1. Rh(111) slab, initially bare, with Cl surface coverage of 8.0 atoms per square nanometre, 0.75 nm² surface cell: r²SCAN+rVV10 (remark: r2SCAN+rVV10's magnetism here may be an artefact) average Bader charge, before surface modification, on surface Rh atoms that receive 1 added Cl -0.05 e, final-state mean Bader charge of surface rhodium bonded to 1 added Cl 0.16 e, avg. Rh-Rh back bond length, surface before modification, intact bonds, surface Rh with 1 added Cl 2.668 angstrom, ⟨d(Rh–Rh)⟩ of the intact back bonds after modification for surface Rh bonded to 1 of the added Cl atoms 2.668 angstrom
2. SrO-terminated (001) surface of tetragonal SrTiO3, bare before adsorbing 9.9 HF per nm², 1.21 nm² surface cell: r²SCAN+rVV10 (remark: a rebuilt layer, which a real surface needn't reach) average Bader charge, before surface modification, on surface Ti atoms that receive 1 added F 2.32 e, final-state mean Bader charge of surface titanium bonded to 1 added F 2.34 e, initial mean bond distance to back-bonded O neighbours, intact bonds, for surface Ti that takes up 1 added F 1.957 angstrom, mean bond distance from surface Ti carrying 1 added F to its back-bonded O neighbors, intact bonds, after modification 1.930 angstrom
3. Ir(100) slab, initially bare, with Cl surface coverage of 0.9 atoms per square nanometre, 1.18 nm² surface cell: r²SCAN+rVV10 average Bader charge, before surface modification, on surface Ir atoms that receive 1 added Cl -0.06 e, final-state mean Bader charge of surface iridium bonded to 1 added Cl 0.10 e, avg. Ir-Ir back bond length, surface before modification, intact bonds, surface Ir with 1 added Cl 2.673 angstrom, ⟨d(Ir–Ir)⟩ of the intact back bonds after modification for surface Ir bonded to 1 of the added Cl atoms 2.714 angstrom
4. α-MoO3(010) (initially bare) after replacement of 1.5 O/nm² with 2 Cl per O, 1.29 nm² surface cell: r²SCAN+rVV10 (remark: a rebuilt layer, which a real surface needn't reach; the slab may be too thin) average Bader charge, before surface modification, on surface Mo atoms that receive 1 added Cl 2.80 e, final-state mean Bader charge of surface molybdenum bonded to 1 added Cl 2.73 e, initial mean bond distance to back-bonded O neighbours, intact bonds, for surface Mo that takes up 1 added Cl 1.919 angstrom, mean bond distance from surface Mo carrying 1 added Cl to its back-bonded O neighbors, intact bonds, after modification 1.895 angstrom
5. TiSi2(C54)(001), rearranged from the bare surface, at 0.6 adsorbed F per nm², 1.57 nm² surface cell: r²SCAN+rVV10 (remark: a rebuilt layer, which a real surface needn't reach) average Bader charge, before surface modification, on surface Ti atoms that receive 1 added F 1.18 e, final-state mean Bader charge of surface titanium bonded to 1 added F 1.32 e, mean bond distance ⟨r⟩ before surface treatment for the surviving backbonds to Si and Ti of a surface Ti atom to which the treatment attaches 1 F 2.643 angstrom, mean bond distance ⟨r⟩ after surface treatment for the surviving backbonds to Si and Ti of a surface Ti atom with 1 newly attached F 2.697 angstrom
6. initially bare GaAs(110), after adsorbing 2.2 O per nm², 1.35 nm² cell: r²SCAN+rVV10 (remark: a rebuilt layer, which a real surface needn't reach) ⟨q_Bader⟩ before modification, lifted surface As bonded to 2 added O -0.63 e, mean Bader charge on the modified surface, lifted As bonded to 2 added O 1.56 e
7. α-quartz SiO2(10-10) with 7.6 vicinal silanols per nm², after replacing 5.3 OH per nm² by Cl, 1.31 nm² surface cell: r²SCAN+rVV10 average Bader charge, before surface modification, on surface Si atoms that receive 1 added Cl 3.35 e, final-state mean Bader charge of surface silicon bonded to 1 added Cl 3.29 e, initial mean bond distance to back-bonded O neighbours, intact bonds, for surface Si that takes up 1 added Cl 1.618 angstrom, mean bond distance from surface Si carrying 1 added Cl to its back-bonded O neighbors, intact bonds, after modification 1.613 angstrom
8. mixed H/F-terminated Ge(100)-(2×1), made from the one-H-per-dimer-atom surface by replacing 4.7 H per nm² with F, 1.28 nm² surface cell: r²SCAN+rVV10 average Bader charge, before surface modification, on surface Ge atoms that receive 1 added F 0.31 e, final-state mean Bader charge of surface germanium bonded to 1 added F 0.70 e, avg. Ge-Ge back bond length, surface before modification, intact bonds, surface Ge with 1 added F 2.463 angstrom, ⟨d(Ge–Ge)⟩ of the intact back bonds after modification for surface Ge bonded to 1 of the added F atoms 2.468 angstrom
9. initially clean rutile SnO2(110) with 1.6 adsorbed HBr molecules per nm², 1.29 nm² surface cell: r²SCAN+rVV10 (remark: sensitive to the slab's thickness) average Bader charge, before surface modification, on surface Sn atoms that receive 1 added Br 2.53 e, final-state mean Bader charge of surface tin bonded to 1 added Br 2.47 e, initial mean bond distance to back-bonded O neighbours, intact bonds, for surface Sn that takes up 1 added Br 2.035 angstrom, mean bond distance from surface Sn carrying 1 added Br to its back-bonded O neighbors, intact bonds, after modification 2.086 angstrom
10. GaN(0001) with 75% of the surface Ga atoms terminated by NH2 and 25% by NH3, after adsorption of 1.0 HF/nm², 1.05 nm² surface cell: r²SCAN+rVV10 (remark: the polar slab has an unscreened field) ⟨q_Bader⟩ before modification, lifted surface N bonded to 1 added H -1.30 e, mean Bader charge on the modified surface, lifted N bonded to 1 added H -1.11 e
11. α-Al2O3(1-102) (initially bare) at a coverage of 8.2 HBr/nm², 1.22 nm² surface cell: r²SCAN+rVV10 (remark: a rebuilt layer, which a real surface needn't reach) ⟨q_Bader⟩ before modification, lifted surface Al bonded to 2 added Br 2.58 e, mean Bader charge on the modified surface, lifted Al bonded to 2 added Br 2.51 e, mean bond length before surface treatment for the retained back bonds to oxygen of a lifted surface aluminum atom binding 2 added Br 1.800 angstrom, mean intact Al–O back-bond length after modification for a raised surface Al atom bound to 2 added Br 1.752 angstrom
12. diamond(111), with one H on each top C atom, after adsorbing 13.7 H per nm², 0.88 nm² surface cell: r²SCAN+rVV10 (remark: a rebuilt layer, which a real surface needn't reach) ⟨q_Bader⟩ before modification, lifted surface C bonded to 2 added H 0.02 e, mean Bader charge on the modified surface, lifted C bonded to 2 added H 0.06 e, C–C distance prior to modification, averaged over the intact back bonds of a lifted surface C that ends up bound to 2 added H 1.532 angstrom, avg. d(C–C) of intact backbonds after modification (lifted surface C bound to 2 added H) 1.520 angstrom
13. initially clean rutile GeO2(110) with 3.7 adsorbed HF molecules per nm², 1.07 nm² surface cell: r²SCAN+rVV10 (remark: sensitive to the slab's thickness) average Bader charge, before surface modification, on surface Ge atoms that receive 1 added F 2.53 e, final-state mean Bader charge of surface germanium bonded to 1 added F 2.62 e, initial mean bond distance to back-bonded O neighbours, intact bonds, for surface Ge that takes up 1 added F 1.852 angstrom, mean bond distance from surface Ge carrying 1 added F to its back-bonded O neighbors, intact bonds, after modification 1.903 angstrom
14. HBr-covered Si(111)-(2×2) adatom–rest-atom reconstruction (7.8 HBr per nm², starting from the bare surface), 1.53 nm² surface cell: r²SCAN+rVV10 (remark: a rebuilt layer, which a real surface needn't reach) mean Bader charge before the modification (lifted surface Si bonded to 2 Br and 1 H of the added atoms) -0.49 e, mean Bader charge after the modification (lifted surface Si bonded to 2 Br and 1 H of the added atoms) 1.91 e, mean length of the intact back bonds to Si before the modification (lifted surface Si bonded to 2 Br and 1 H of the added atoms) 2.389 Å, mean length of the intact back bonds to Si after the modification (lifted surface Si bonded to 2 Br and 1 H of the added atoms) 2.378 Å
15. Cl adsorbed on clean In0.5Ga0.5As(110), coverage 5.5 nm⁻², 1.46 nm² surface cell: r²SCAN+rVV10 (remark: a rebuilt layer, which a real surface needn't reach; the alloy is an ordered stand-in) average Bader charge, before surface modification, on surface In atoms that receive 1 added Cl 0.77 e, final-state mean Bader charge of surface indium bonded to 1 added Cl 0.98 e, initial mean bond distance to back-bonded As neighbours, intact bonds, for surface In that takes up 1 added Cl 2.624 angstrom, mean bond distance from surface In carrying 1 added Cl to its back-bonded As neighbors, intact bonds, after modification 2.612 angstrom
16. I adsorbed on clean TiN(100), coverage 11.2 nm⁻², 0.71 nm² surface cell: r²SCAN+rVV10 (remark: a rebuilt layer, which a real surface needn't reach) average Bader charge, before surface modification, on surface Ti atoms that receive 1 added I 1.84 e, final-state mean Bader charge of surface titanium bonded to 1 added I 1.94 e, initial mean bond distance to back-bonded N neighbours, intact bonds, for surface Ti that takes up 1 added I 2.092 angstrom, mean bond distance from surface Ti carrying 1 added I to its back-bonded N neighbors, intact bonds, after modification 2.113 angstrom